First-principles data

| formula | space group | system | functional | spin-up minus spin-down electron count in the atom's Voronoi cell [electrons] |
|---|---|---|---|---|
| 4H-SiC | P63mc | Mg on Si's site next to interstitial O, 4H polytype, charge -1, spin 1/2, on the quasi-cubic site of Si, about Cs symmetry, nucleus: Si with 1 O at 1.63 Å and 3 C at 1.84 to 1.85 Å, 2.63 Å from the atom with the most spin | PBEsol on HSE06 geometries | 0.015 |